First-principles data

crystal  space group  case  experiment  theory  remark  result
tetragonal ordered InAs₀.₂₅Sb₀.₇₅  I-42m  -  -  DFT-r2SCAN  -  a 6.446 Å; lattice parameter c 12.88 Å
LaSO  Cmce  (110) surface, 8.0 Å film  -  DFT-r2SCAN  -  EA 1.61 eV
In1 P1  -  substitutional bismuth impurity at the indium site, 1-in-16 replacement  undoped In1 P1 (F-43m): band gap = 1.34 eV (298 K)  B1WC  -  calculated max. energy gap near EF 0.979 eV; calculated occupied-unoccupied gap 0.979 eV
tetragonal Mg1 Ni2 P2 (100) surface  I4/mmm  11.5 Å slab  -  DFT-PBEsol  -  WF 4.49 eV
monoclinic Ba1 Ga2 Ge1 In1 (100) surface  C2  9.7 Å slab  -  DFT-r2SCAN  -  calculated band-gap energy 0.00 eV
tetragonal Co2 Ta1 Ti1 (110) surface  P4/mmm  6.0 Å slab  -  DFT-HSE06  -  calculated band-gap energy 0.00 eV
orthorhombic Cu1 La1 S3 Sr1  Cmcm  -  -  DFT-r2SCAN  -  volume 23.8 A^3/atom
Au6Ag5Cu  Immm  (001) surface, 18.2 Å film  -  EAM (force field)  -  surface formation energy 1.02 J m⁻²
monoclinic ordered CaMg₀.₅Zn₀.₅Bi₂  C2  substitutional gallium impurity at the zinc site, 1-in-4 replacement  -  PET-MAD-S 1.6 (machine-learned potential)  -  substitution energy E_sub 0.36 eV
tetragonal Pt1 Rh2 (100) surface  I4/mmm  6.8 Å slab  -  DFT-r2SCAN  -  electronic density of states near the Fermi level (within about 0.2 eV) 1.725 states/eV per atom
monoclinic Ta5 Ti1 W6  C2/m  neutral missing tantalum atom (site 2 of 3), vs. pure elements, 24 atoms/cell  -  GAM  doubtful: it includes the strain energy of another functional's geometry  formation energy E_f 6.63 eV
rhombohedral Co1 Ni1 Si2 V2 (11-20) surface  R-3m  5.7 Å slab  -  DFT-PBEsol  -  net magnetization 0.39 μB per atom
rhombohedral ordered Ga₀.₃₇₅Al₀.₆₂₅P₀.₂₅As₀.₇₅  R3m  neutral hydrogen interstitial, vs. pure elements, 48 atoms/cell  -  DFT-PBEsol  -  formation energy E_f 1.44 eV
monoclinic Al5 As1 In1 Sb5  Pm  -  -  DFT-r2SCAN  -  volume 29.3 A^3/atom
WMo2SnS8  P-6m2  -  -  HSE06+D3(BJ)  -  calculated max. energy gap near EF 0.516 eV; calculated occupied-unoccupied gap 0.516 eV
orthorhombic ordered Cd₀.₂₅Hg₀.₂₅Zn₀.₅Te  Amm2  neutral missing cadmium atom, vs. pure elements, 32 atoms/cell  -  DFT-PBEsol  doubtful  formation energy E_f 2.17 eV